Relaxed structures from a DFT study of a vacancy of Se in ZnSe (F-43m)

They can include metastable forms and reference structures, such as a clean host or a free molecule. Learned potentials proposed many of the starting structures, and made any amorphous part.

A periodic cell (Se127Zn128, charge +2), relaxed in HSE06:
255
Lattice="-11.4021 11.4021 11.4021 11.4021 -11.4021 11.4021 11.4021 11.4021 -11.4021" pbc="T T T"
Zn 8.553 11.389 -8.552
Zn 11.4 8.552 -8.546
Se 9.977 7.126 -7.126
Se 7.129 9.971 -7.128
Zn 8.554 8.546 -5.7
Zn 5.715 11.374 -5.687
Se 4.277 4.281 -4.273
Se 9.978 4.278 -4.274
Se 7.123 7.128 -4.278
Se 12.824 7.128 -4.281
Se 4.274 9.972 -4.273
Se 9.975 9.978 -4.278
Se 7.127 12.827 -4.275
Zn 8.541 5.699 -2.861
Zn 14.239 5.687 -2.878
Zn 11.4 8.552 -2.863
Zn 5.702 2.863 -2.849
Zn 2.85 5.706 -2.848
Zn 5.701 8.546 -2.848
Zn 2.849 11.389 -2.849
Zn 8.557 11.395 -2.845
Zn 5.707 14.206 -2.804
Zn 2.861 17.115 -2.787
Se 4.287 1.44 -1.411
Se 1.427 4.274 -1.426
Se 7.128 4.278 -1.424
Se 12.826 4.275 -1.425
Se 4.275 7.126 -1.425
Se 9.962 7.137 -1.44
Se 1.423 9.974 -1.424
Se 7.123 9.978 -1.426
Se 4.264 12.812 -1.41
Se 1.423 15.676 -1.422
Zn -0.006 0.006 0.007
Zn 5.702 0.001 0.013
Zn 8.544 2.845 -0.006
Zn 14.246 2.805 -0.046
Zn 2.848 2.861 0.01
Zn 0.012 5.7 -0.002
Zn 5.696 5.701 -0.002
Zn 11.356 5.695 -0.046
Zn 2.855 8.552 -0.002
Zn 8.539 8.552 -0.002
Zn 0.006 11.408 -0.006
Zn 5.703 11.391 0.011
Zn 2.849 14.251 0.013
Zn -0.002 17.102 0.013
Se 4.277 -1.422 1.431
Se 9.978 -1.423 1.428
Se 1.428 1.424 1.424
Se 7.128 1.426 1.428
Se 12.826 1.425 1.425
Se 18.531 1.421 1.423
Se 15.708 4.249 1.399
Se -1.422 4.274 1.424
Se 4.277 4.278 1.428
Se 9.977 4.275 1.424
Se 1.43 7.125 1.422
Se 7.121 7.128 1.422
Se 12.801 7.157 1.399
Se -1.426 9.977 1.424
Se 4.274 9.974 1.428
Se 9.973 9.979 1.423
Se 1.423 12.826 1.428
Se 7.123 12.829 1.424
Se -1.427 15.676 1.428
Se 4.274 15.675 1.431
Se 1.422 18.527 1.431
Se -1.424 21.376 1.424
Zn 13.888 5.337 2.487
Zn 8.541 -0.01 2.848
Zn 14.239 -0.028 2.837
Zn 11.356 2.805 2.844
Zn 8.524 5.688 2.837
Zn 0.027 8.565 2.837
Zn -2.805 11.448 2.844
Zn 8.539 11.404 2.85
Zn 0.01 14.263 2.848
Zn 5.699 -2.852 2.856
Zn 2.85 0.002 2.856
Zn 0.013 2.848 2.85
Zn 5.696 2.848 2.85
Zn 17.092 2.787 2.862
Zn -2.788 5.712 2.862
Zn 2.855 5.702 2.852
Zn 5.696 8.55 2.852
Zn 11.338 8.541 2.862
Zn 2.855 11.404 2.85
Zn 5.701 14.25 2.856
Zn -2.848 17.108 2.851
Zn 2.852 17.105 2.856
Se 4.276 -4.276 4.276
Se 9.977 -4.276 4.276
Se 15.678 -4.276 4.276
Se 1.428 -1.428 4.274
Se 7.123 -1.428 4.278
Se 12.824 -1.431 4.277
Se -1.411 1.41 4.265
Se 4.276 1.425 4.276
Se 9.962 1.411 4.287
Se 15.678 1.391 4.276
Se 12.801 4.249 4.306
Se 1.43 4.273 4.275
Se 7.121 4.273 4.277
Se -1.391 7.126 4.276
Se 4.275 7.126 4.276
Se 9.943 7.126 4.276
Se -4.249 10.003 4.306
Se 1.43 9.98 4.277
Se 7.121 9.98 4.274
Se -1.411 12.842 4.287
Se 4.275 12.827 4.276
Se -4.273 15.683 4.277
Se 1.428 15.681 4.278
Zn 11.399 -5.696 5.701
Zn 17.102 -5.696 5.7
Zn 2.852 -2.852 5.696
Zn 8.554 -2.85 5.696
Zn 14.254 -2.855 5.7
Zn 0.011 -0.011 5.703
Zn 5.701 0.002 5.696
Zn 11.4 -0.012 5.702
Zn -2.804 2.804 5.707
Zn 2.855 2.848 5.701
Zn 8.539 2.849 5.702
Zn 14.264 2.788 5.69
Zn 0.027 5.687 5.715
Zn 5.696 5.703 5.7
Zn 11.339 5.713 5.69
Zn -2.787 8.54 5.69
Zn 2.855 8.55 5.7
Zn 8.523 8.565 5.715
Zn 0.012 11.404 5.702
Zn 5.695 11.404 5.701
Zn -2.849 14.265 5.702
Zn 2.85 14.25 5.696
Zn -0.003 17.103 5.696
Zn -5.337 5.337 6.066
Se 7.129 -4.277 7.121
Se 12.83 -4.278 7.123
Se 4.274 -1.422 7.121
Se 9.976 -1.428 7.128
Se 1.423 1.426 7.124
Se 7.124 1.424 7.128
Se 12.825 1.422 7.128
Se -1.425 4.275 7.127
Se 4.274 4.279 7.124
Se 9.973 4.274 7.128
Se 1.43 7.128 7.13
Se 7.121 7.125 7.13
Se -1.422 9.979 7.129
Se 4.277 9.974 7.124
Se 9.976 9.978 7.127
Se -4.274 12.831 7.128
Se 1.427 12.828 7.128
Se 7.128 12.826 7.124
Se 4.277 15.675 7.121
Se 15.647 4.25 7.153
Se 12.801 7.096 7.153
Se -4.249 7.156 7.153
Se -7.096 10.003 7.153
Zn 8.553 -5.702 8.539
Zn 5.715 -2.837 8.524
Zn 11.413 -2.849 8.541
Zn 2.85 0.001 8.539
Zn 8.557 0.006 8.544
Zn 5.703 2.861 8.541
Zn 2.848 11.391 8.541
Zn -0.006 14.247 8.545
Zn 5.701 14.251 8.539
Zn 11.396 -8.545 8.558
Zn 0.007 2.845 8.557
Zn 11.401 2.849 8.553
Zn -2.804 5.694 8.598
Zn 2.855 5.701 8.554
Zn 8.539 5.7 8.553
Zn -5.712 8.539 8.615
Zn 0.013 8.552 8.554
Zn 5.696 8.552 8.554
Zn 11.355 8.558 8.598
Zn -8.558 11.448 8.597
Zn -2.85 11.404 8.553
Zn 8.544 11.408 8.558
Se 4.276 -4.276 9.943
Se 9.975 -9.976 9.978
Se 7.128 -7.128 9.973
Se 9.991 -4.287 9.962
Se 1.423 -1.424 9.973
Se 7.127 -1.424 9.977
Se -1.424 1.424 9.978
Se 4.264 1.44 9.962
Se 9.978 1.427 9.975
Se -4.275 4.275 9.977
Se 1.423 4.278 9.976
Se 7.124 4.274 9.978
Se -7.127 7.126 10.011
Se -1.411 7.137 9.992
Se 4.276 7.126 9.977
Se 9.962 7.115 9.992
Se -9.978 9.978 9.977
Se -4.274 9.979 9.981
Se 1.428 9.979 9.978
Se 7.128 9.974 9.976
Se -1.427 12.826 9.976
Se 4.287 12.813 9.962
Zn 5.689 -5.69 11.339
Zn 2.862 -2.862 11.339
Zn 8.553 -8.553 11.401
Zn 8.597 -2.844 11.356
Zn -0.002 0.001 11.401
Zn 5.707 0.046 11.356
Zn -2.845 2.845 11.409
Zn 2.85 2.863 11.4
Zn 8.557 2.857 11.396
Zn -5.688 5.687 11.43
Zn 0.011 5.699 11.413
Zn 5.701 5.706 11.4
Zn 2.85 8.546 11.4
Zn -8.565 8.565 11.43
Zn -2.849 8.552 11.415
Zn 8.541 8.553 11.413
Zn -0.006 11.395 11.397
Zn 5.701 11.389 11.4
Se 7.153 -4.306 12.801
Se 4.245 -1.399 12.801
Se 1.423 1.429 12.825
Se 7.127 1.425 12.826
Se -1.427 4.278 12.826
Se 4.274 4.281 12.824
Se -4.273 7.128 12.833
Se 1.428 7.128 12.831
Se 7.123 7.124 12.831
Se 4.277 9.971 12.824
Zn 6.065 -2.487 13.889
Zn 5.714 2.878 14.239
Zn 2.861 0.063 14.264
Zn -0.002 2.863 14.252
Zn -2.849 5.701 14.258
Zn 2.852 5.706 14.254
Zn -0.003 8.547 14.253
Zn 5.699 8.547 14.254
Se 7.153 -7.153 15.648
Se 1.398 -1.399 15.648
Se -1.441 1.44 15.667
Se 4.275 1.459 15.678
Se -4.279 4.279 15.676
Se 1.422 4.281 15.677
Zn -0.047 0.046 17.11
Zn 5.689 0.062 17.091
Zn -2.862 2.861 17.105
Zn 2.837 2.878 17.117
Zn -5.703 5.703 17.098
Zn 2.486 -2.486 17.467
Se 1.424 1.425 18.529
Se -1.424 4.274 18.526

A periodic cell (Se127Zn128), relaxed in r2SCAN:
255
Lattice="-11.3332 11.3332 11.3332 11.3332 -11.3332 11.3332 11.3332 11.3332 -11.3332" pbc="T T T"
Se 9.916 9.948 -9.917
Zn 11.319 8.534 -8.514
Zn 8.491 11.358 -8.492
Se 9.936 7.085 -7.083
Se 7.085 9.919 -7.086
Se 12.75 9.914 -7.083
Se 7.083 15.579 -7.084
Zn 5.65 5.662 -5.652
Zn 8.498 8.513 -5.655
Zn 14.169 8.49 -5.664
Zn 5.662 11.334 -5.663
Se 7.086 7.079 -4.254
Se 12.737 7.064 -4.274
Se 4.251 9.911 -4.252
Se 4.254 15.573 -4.255
Se 9.923 9.918 -4.249
Se 7.083 12.747 -4.248
Zn 14.164 5.659 -2.851
Zn 2.83 5.666 -2.831
Zn 8.507 5.66 -2.836
Zn 5.666 8.496 -2.832
Zn 11.341 8.488 -2.839
Zn 2.828 11.321 -2.83
Zn 8.498 11.331 -2.829
Zn 5.665 14.16 -2.824
Zn 2.849 16.996 -2.85
Se 4.251 1.414 -1.416
Se 1.416 4.246 -1.417
Se 7.088 4.246 -1.418
Se 12.746 4.248 -1.423
Se 18.393 4.242 -1.439
Se 4.254 7.076 -1.417
Se 9.918 7.081 -1.419
Se 15.578 7.077 -1.428
Se 1.422 9.893 -1.423
Se 7.082 9.912 -1.416
Se 4.245 12.742 -1.415
Se 9.917 12.746 -1.415
Se 1.437 15.539 -1.438
Se 7.081 15.579 -1.412
Se 4.246 18.412 -1.414
Zn 0.221 17.185 -0.223
Zn 0.008 0.025 -0.009
Zn 5.671 -0.001 -0.001
Zn 2.84 2.838 0
Zn 8.505 2.827 -0.001
Zn 14.161 2.832 -0.005
Zn -0.001 5.666 0
Zn 5.671 5.663 0.001
Zn 11.337 5.665 -0.001
Zn 16.996 5.664 -0.008
Zn 2.835 8.492 0.005
Zn 8.499 8.495 0.001
Zn 0.021 11.335 -0.023
Zn 5.658 11.323 0.005
Zn 11.337 11.325 -0.003
Zn 2.826 14.116 0.043
Zn 8.498 14.16 0.005
Zn 5.664 16.993 0.008
Se 4.251 -1.414 1.424
Se 1.423 1.423 1.422
Se 7.085 1.413 1.418
Se 12.747 1.413 1.415
Se 18.409 1.423 1.411
Se -1.417 4.245 1.416
Se 4.254 4.248 1.42
Se 15.577 4.248 1.412
Se 9.916 4.25 1.416
Se 1.417 7.075 1.421
Se 7.077 7.086 1.42
Se 12.754 7.086 1.413
Se -1.417 9.923 1.416
Se 4.228 9.927 1.424
Se 9.916 9.913 1.416
Se 7.079 12.742 1.418
Se 1.34 12.791 1.427
Se 4.241 15.578 1.416
Se 1.419 18.421 1.437
Zn -0.519 14.357 2.321
Zn 16.987 -2.82 2.834
Zn 2.838 0.009 2.844
Zn 8.496 -0.008 2.837
Zn 14.161 -0.002 2.834
Zn 0.009 2.843 2.843
Zn 5.671 2.832 2.838
Zn 11.327 2.827 2.834
Zn 16.992 2.837 2.833
Zn -2.834 5.666 2.833
Zn 2.835 5.664 2.841
Zn 8.494 5.665 2.834
Zn 14.16 5.662 2.832
Zn -0.011 8.504 2.823
Zn 5.651 8.506 2.834
Zn 11.332 8.495 2.832
Zn 8.495 11.325 2.836
Zn 2.777 11.369 2.811
Zn 5.658 14.161 2.831
Zn -2.857 11.334 2.856
Zn 2.797 16.933 2.871
Zn -3.05 17.176 3.049
Se 1.232 15.509 4.066
Se 15.58 1.414 4.249
Se 15.578 7.076 4.249
Se 1.409 9.916 4.242
Se 12.749 9.912 4.248
Se 9.914 12.747 4.247
Se -1.408 12.789 4.176
Se 4.222 12.756 4.234
Se 7.076 15.581 4.247
Se 4.225 18.397 4.238
Se 9.912 -4.247 4.255
Se 7.076 -1.42 4.258
Se 12.748 -1.421 4.25
Se -1.412 1.423 4.256
Se 4.259 1.417 4.263
Se 9.914 1.409 4.253
Se 1.438 4.241 4.272
Se 7.085 4.247 4.256
Se 12.744 4.246 4.251
Se -1.413 7.075 4.251
Se 4.254 7.077 4.261
Se 9.913 7.081 4.252
Se -4.257 9.893 4.256
Se 7.074 9.913 4.257
Se -4.271 15.538 4.27
Zn -0.022 11.368 5.612
Zn 2.717 14.192 5.551
Zn 0.037 16.933 5.63
Zn 8.498 -2.827 5.681
Zn 14.164 -2.837 5.666
Zn 0.009 0.008 5.672
Zn 5.678 0.009 5.69
Zn 11.328 -0.01 5.674
Zn -2.834 2.837 5.673
Zn 2.872 2.841 5.706
Zn 8.501 2.827 5.674
Zn 14.156 2.826 5.667
Zn -5.665 5.666 5.664
Zn 0.007 5.664 5.669
Zn 5.668 5.658 5.684
Zn 11.324 5.66 5.669
Zn -2.829 8.491 5.669
Zn 2.825 8.503 5.659
Zn 8.49 8.488 5.672
Zn 14.166 8.496 5.665
Zn -5.664 11.32 5.662
Zn 5.642 11.341 5.654
Zn -2.792 14.116 5.66
Zn 8.494 14.165 5.661
Zn 5.649 16.992 5.664
Se 4.188 15.564 7.022
Se 7.072 -4.256 7.078
Se 12.749 -4.257 7.078
Se 4.251 -1.421 7.084
Se 9.908 -1.406 7.105
Se 1.429 1.417 7.093
Se 7.098 1.423 7.111
Se 12.747 1.409 7.087
Se -1.414 4.248 7.088
Se 4.311 4.231 7.144
Se 9.916 4.245 7.091
Se -4.25 7.076 7.088
Se 1.427 7.077 7.088
Se 7.095 7.063 7.107
Se 12.746 7.079 7.086
Se -7.086 9.911 7.085
Se -1.41 9.926 7.062
Se 4.248 9.912 7.082
Se 9.908 9.919 7.081
Se -4.25 12.742 7.08
Se 1.401 12.756 7.056
Se 7.069 12.751 7.073
Se -7.088 15.573 7.087
Se -1.418 15.578 7.075
Zn 8.491 -5.669 8.497
Zn 5.673 -2.83 8.507
Zn 11.327 -2.841 8.497
Zn 2.856 0.008 8.512
Zn 0.004 2.832 8.505
Zn 11.289 2.783 8.506
Zn 8.461 5.599 8.536
Zn -2.833 5.662 8.505
Zn 2.85 5.658 8.502
Zn -5.666 8.497 8.499
Zn 0 8.506 8.485
Zn 5.663 8.489 8.497
Zn 11.334 8.515 8.486
Zn -8.497 11.335 8.496
Zn -2.829 11.323 8.492
Zn 2.82 11.341 8.476
Zn 8.489 11.342 8.494
Zn -5.658 14.16 8.499
Zn -0.003 14.161 8.492
Zn 5.626 14.174 8.46
Zn 8.521 0.037 8.556
Zn 5.782 2.859 8.616
Se 9.91 -9.91 9.91
Se 9.911 -4.258 9.915
Se 1.424 -1.42 9.909
Se 7.09 -1.417 9.923
Se 4.276 1.423 9.931
Se 1.422 4.247 9.919
Se -1.414 7.086 9.912
Se 4.273 7.063 9.929
Se 9.895 7.088 9.913
Se -9.919 9.919 9.918
Se -4.249 9.912 9.916
Se 1.423 9.913 9.908
Se 7.082 9.914 9.916
Se -1.416 12.743 9.913
Se 4.239 12.751 9.903
Se 9.905 1.459 9.993
Se 7.267 4.175 10.101
Zn 8.489 -8.49 11.323
Zn 2.847 -2.827 11.332
Zn 8.509 -2.829 11.343
Zn 2.84 2.827 11.335
Zn 5.702 5.6 11.295
Zn 0 5.665 11.328
Zn -8.487 8.515 11.331
Zn -2.833 8.495 11.333
Zn 2.838 8.488 11.324
Zn 8.513 8.534 11.347
Zn 0.002 11.325 11.329
Zn 5.66 11.341 11.323
Zn 5.721 0.035 11.354
Zn 9.012 3.025 11.851
Se 7.081 -4.258 12.745
Se 4.27 -1.406 12.742
Se 1.419 1.409 12.748
Se 7.157 1.456 12.74
Se -1.418 4.25 12.75
Se 1.418 7.081 12.747
Se 7.082 7.086 12.729
Se -1.417 9.913 12.75
Se 4.248 9.918 12.742
Se 4.257 4.245 12.75
Se -4.253 7.081 12.752
Zn 5.671 2.782 14.123
Zn 5.663 -2.842 14.161
Zn 2.84 -0.01 14.161
Zn 0 2.827 14.161
Zn -2.835 5.665 14.171
Zn 2.835 5.66 14.158
Zn -5.673 8.488 14.175
Zn -0.002 8.495 14.166
Se 4.252 1.408 15.582
Se 1.417 4.246 15.578
Se 4.253 7.079 15.579
Zn 0 -0.001 16.994
Zn 2.833 2.827 16.99
Zn -0.002 5.663 16.994
Se 1.415 1.414 18.414
Se -1.421 4.248 18.411
Zn -0.001 2.837 19.826

A periodic cell (Se127Zn128), relaxed in HSE06:
255
Lattice="-11.4021 11.4021 11.4021 11.4021 -11.4021 11.4021 11.4021 11.4021 -11.4021" pbc="T T T"
Se 9.977 9.978 -9.977
Zn 8.55 11.404 -8.551
Zn 11.353 8.535 -8.53
Se 7.141 9.95 -7.142
Se 12.815 9.959 -7.132
Zn 8.57 8.464 -5.78
Zn 17.092 5.7 -5.698
Zn 14.247 8.546 -5.696
Zn 5.71 11.379 -5.711
Zn 11.401 11.391 -5.698
Zn 8.551 14.249 -5.697
Se 7.136 7.114 -4.29
Se 12.813 7.113 -4.292
Se 9.966 9.93 -4.319
Se 4.275 9.974 -4.276
Se 7.124 12.814 -4.279
Se 4.288 15.666 -4.289
Zn 11.392 2.858 -2.857
Zn 2.859 5.704 -2.859
Zn 8.559 5.691 -2.857
Zn 14.246 5.698 -2.862
Zn 5.708 8.543 -2.862
Zn 11.399 8.545 -2.862
Zn 8.555 11.371 -2.875
Zn 2.885 17.11 -2.886
Zn 5.698 2.856 -2.849
Zn 2.845 11.397 -2.845
Zn 5.701 14.24 -2.844
Se 1.453 15.661 -1.454
Se 4.274 1.428 -1.422
Se 9.98 1.425 -1.422
Se 21.373 1.426 -1.426
Se 1.43 4.278 -1.43
Se 7.126 4.279 -1.422
Se 12.826 4.274 -1.426
Se 18.511 4.27 -1.44
Se 4.273 7.134 -1.426
Se 9.975 7.125 -1.426
Se 15.675 7.126 -1.433
Se 1.411 9.993 -1.412
Se 7.12 9.974 -1.428
Se 12.827 9.975 -1.433
Se 4.257 12.833 -1.413
Se 9.971 12.811 -1.44
Se 7.127 15.673 -1.426
Zn 0.287 17.39 -0.287
Zn -0.003 0.007 0.002
Zn 5.71 0.009 -0.001
Zn 14.25 2.845 -0.001
Zn 2.849 2.854 0.003
Zn 8.554 2.853 0
Zn 19.943 2.854 -0.004
Zn 0.002 5.702 -0.003
Zn 5.697 5.706 0
Zn 11.404 5.703 -0.001
Zn 17.1 5.701 -0.005
Zn 8.546 8.549 -0.001
Zn 2.844 8.563 0.003
Zn -0.004 11.444 0.004
Zn 5.69 11.399 0.001
Zn 11.401 11.399 -0.005
Zn 2.833 14.231 0.048
Zn 8.555 14.242 -0.004
Se 4.288 -1.413 1.437
Se 9.978 -1.426 1.428
Se 1.425 1.426 1.43
Se 7.13 1.429 1.43
Se 12.841 1.409 1.431
Se 18.524 1.423 1.423
Se -1.423 4.272 1.423
Se 4.274 4.278 1.428
Se 9.979 4.278 1.429
Se 15.676 4.273 1.423
Se 1.424 7.127 1.427
Se 7.109 7.141 1.431
Se 12.832 7.131 1.423
Se -1.429 9.99 1.429
Se 4.229 10.019 1.436
Se 9.973 9.976 1.423
Se 7.123 12.824 1.423
Se 4.277 15.678 1.425
Se 1.453 18.557 1.442
Se 1.285 12.953 1.459
Zn -0.465 14.502 2.6
Zn -2.601 16.638 2.6
Zn 14.277 -0.031 2.847
Zn 11.405 2.84 2.847
Zn -2.848 5.701 2.848
Zn 8.541 5.705 2.847
Zn 14.251 5.698 2.847
Zn -0.01 8.558 2.842
Zn 5.67 8.576 2.847
Zn 11.399 8.55 2.847
Zn 2.763 11.48 2.831
Zn 5.701 -2.858 2.863
Zn 11.403 -2.853 2.856
Zn 2.843 0 2.863
Zn 8.551 -0.004 2.854
Zn 5.697 2.85 2.854
Zn 17.099 2.847 2.851
Zn 0.003 2.854 2.861
Zn 2.848 5.702 2.856
Zn -2.873 11.398 2.872
Zn 8.547 11.398 2.851
Zn 5.703 14.252 2.851
Zn 2.833 17.055 2.872
Se -1.459 18.388 4.15
Se -1.45 12.861 4.242
Se 1.285 15.644 4.15
Se -4.242 15.654 4.242
Se 9.971 -4.262 4.292
Se 7.124 -1.422 4.289
Se 12.83 -1.428 4.282
Se -1.424 1.423 4.279
Se 4.279 1.423 4.289
Se 9.978 1.422 4.278
Se 15.681 1.412 4.278
Se -4.273 4.271 4.272
Se 1.439 4.27 4.292
Se 7.122 4.278 4.278
Se 12.827 4.27 4.275
Se -1.422 7.123 4.276
Se 4.272 7.129 4.282
Se 9.971 7.126 4.275
Se 15.676 7.123 4.273
Se -4.287 9.962 4.286
Se 1.412 9.991 4.265
Se 7.113 9.98 4.278
Se 12.823 9.976 4.273
Se 4.248 12.843 4.26
Se 4.257 18.516 4.27
Zn 2.763 14.272 5.622
Zn 11.401 -5.696 5.704
Zn 14.264 -2.859 5.694
Zn 8.555 -2.826 5.732
Zn 5.71 0.01 5.724
Zn 11.401 -0.003 5.712
Zn 8.55 2.85 5.699
Zn 14.245 2.838 5.701
Zn 2.875 2.854 5.732
Zn -5.692 5.702 5.692
Zn 0.005 5.701 5.704
Zn 5.697 5.7 5.712
Zn 11.399 5.699 5.694
Zn -2.845 8.549 5.703
Zn 8.538 8.544 5.701
Zn 2.841 8.563 5.694
Zn -5.705 11.398 5.705
Zn -0.011 11.436 5.667
Zn 5.677 11.412 5.691
Zn -2.873 14.231 5.705
Zn 8.547 14.252 5.705
Zn -5.668 17.092 5.667
Zn -0.004 17.099 5.66
Se 9.973 -7.124 7.127
Se 7.12 -4.273 7.129
Se 12.827 -4.268 7.128
Se 4.275 -1.425 7.129
Se 1.427 1.419 7.129
Se 12.815 1.431 7.144
Se -1.424 4.273 7.127
Se 9.977 4.276 7.125
Se -4.273 7.123 7.127
Se 1.433 7.126 7.128
Se 7.131 7.114 7.144
Se 12.828 7.127 7.121
Se -7.131 9.973 7.13
Se -1.42 9.991 7.112
Se 4.272 9.977 7.126
Se 9.964 9.989 7.114
Se -4.287 12.817 7.141
Se 1.412 12.838 7.112
Se 7.113 12.825 7.123
Se -7.112 15.684 7.112
Se -1.429 15.674 7.113
Se 4.229 15.667 7.084
Se 9.966 -1.383 7.173
Se 7.141 1.441 7.153
Se 4.318 4.265 7.173
Zn -5.693 8.555 8.548
Zn 0.002 8.56 8.543
Zn 11.408 8.587 8.516
Zn -8.549 11.411 8.548
Zn 2.841 11.409 8.54
Zn 5.669 14.257 8.527
Zn 11.399 -8.548 8.553
Zn 8.546 -5.7 8.554
Zn 5.708 -2.839 8.56
Zn 11.399 -2.84 8.558
Zn 2.862 0.007 8.56
Zn 8.57 0.079 8.639
Zn 0.001 2.845 8.554
Zn 11.353 2.829 8.569
Zn 5.779 2.87 8.639
Zn -2.847 5.698 8.553
Zn 2.861 5.698 8.558
Zn 8.529 5.653 8.569
Zn 5.695 8.546 8.557
Zn -2.845 11.4 8.554
Zn 8.538 11.402 8.559
Se 9.96 7.154 9.949
Se 9.975 -4.276 9.978
Se 7.136 -1.411 9.989
Se 4.289 1.436 9.989
Se 1.425 4.274 9.978
Se -7.121 7.127 9.976
Se -1.424 7.131 9.972
Se 4.292 7.113 9.99
Se -9.976 9.982 9.976
Se -4.273 9.976 9.98
Se 1.433 9.975 9.977
Se 7.131 9.959 9.989
Se 4.272 12.821 9.974
Se 9.942 1.551 10.117
Se 7.252 4.242 10.117
Zn 2.859 -2.842 11.399
Zn 8.559 -2.844 11.412
Zn 5.735 0.034 11.413
Zn 2.857 2.858 11.412
Zn -5.695 5.699 11.404
Zn 0 5.703 11.4
Zn 5.742 5.697 11.406
Zn 2.861 8.545 11.405
Zn -8.517 8.587 11.395
Zn -2.847 8.55 11.405
Zn 0.005 11.399 11.402
Zn 5.697 11.391 11.403
Zn 8.529 8.535 11.45
Zn 8.803 3.102 11.869
Se 7.126 -4.279 12.824
Se 4.29 -1.411 12.822
Se 1.422 1.425 12.824
Se -1.429 4.278 12.825
Se 4.289 4.272 12.831
Se -4.275 7.126 12.833
Se 1.425 7.125 12.829
Se 4.318 9.931 12.838
Se 7.16 1.459 12.851
Se 7.251 6.987 12.861
Zn 5.698 -2.853 14.247
Zn 2.848 -0.002 14.247
Zn -0.001 2.853 14.25
Zn 2.857 5.691 14.245
Zn 5.779 8.465 14.233
Zn 5.697 2.829 14.274
Zn -2.847 5.705 14.263
Se -1.431 1.429 15.674
Se 4.261 1.415 15.688
Se -4.279 4.278 15.682
Se 1.422 4.279 15.678
Se 4.289 7.114 15.667
Zn 2.853 -2.847 17.095
Zn 0 0.009 17.094
Zn 2.848 2.856 17.105
Se 1.421 1.428 18.529
